First-principles data

We ran r2SCAN on Al6P3SbAs2 (space group #8) and found that its formation energy per atom is -0.59 eV per atom.
When Ti3Zn2Ga (space group P4/mmm) is calculated with HSE06, the formation energy per atom is -0.28 eV per atom.